Simulation summary

1. InGa₂Br₈ in C2/m, #12: r2SCAN+rVV10 Ga–Br nearest-neighbor distance 2.29 Å, In–Br nearest-neighbor distance 2.91 Å
2. ZrPtZn₅ in P4/mmm, #123: r2SCAN Pt–Zn nearest-neighbor distance 2.54 Å, closest Zn–Zn contact distance 2.72 Å, Zr–Zn nearest-neighbor distance 2.80 Å
3. Cu₂ZnZrS₄ in I4̄2m, #121: r2SCAN Cu–S nearest-neighbor distance 2.31 Å, Zn–S nearest-neighbor distance 2.34 Å, Zr–S nearest-neighbor distance 2.44 Å
4. Y₆P₃SeS₂ in C2/m, #12: r2SCAN Y–P nearest-neighbor distance 2.75 Å, Y–S nearest-neighbor distance 2.85 Å, Y–Se nearest-neighbor distance 2.90 Å
5. Co₂MnGe in P4/mmm, #123: r2SCAN Co–Ge nearest-neighbor distance 2.47 Å, Co–Mn nearest-neighbor distance 2.47 Å
6. Ba₅Sn₂As in I4/mcm, #140: r2SCAN closest Sn–Sn contact distance 2.95 Å, Ba–Sn nearest-neighbor distance 3.59 Å, Ba–As nearest-neighbor distance 3.70 Å
7. Rb₃HSe₂O₈ in C2/c, #15: r2SCAN H–O nearest-neighbor distance 1.21 Å, Se–O nearest-neighbor distance 1.63 Å, Rb–O nearest-neighbor distance 2.86 Å
8. Ca₄Ir₇As₆ in Im3̄m, #229: r2SCAN Ir–As nearest-neighbor distance 2.56 Å, Ca–Ir nearest-neighbor distance 2.95 Å
9. Sr₂PtGe₃ in Fmmm, #69: r2SCAN Pt–Ge nearest-neighbor distance 2.44 Å, Sr–Ge nearest-neighbor distance 3.35 Å
10. Rb2Ga2Se3 in C2/m: r2SCAN+rVV10 closest Ga–Ga contact distance 2.44 Å, Ga–Se nearest-neighbor distance 2.48 Å, Rb–Se nearest-neighbor distance 3.29 Å
11. NiTaO₄ in I4₁md, #109: r2SCAN+U Ni–O nearest-neighbor distance 1.92 Å, Ta–O nearest-neighbor distance 1.94 Å
12. Ra2MgNpO6 in Fm-3m: r2SCAN+U Np–O nearest-neighbor distance 2.08 Å, Mg–O nearest-neighbor distance 2.16 Å, Ra–O nearest-neighbor distance 3.00 Å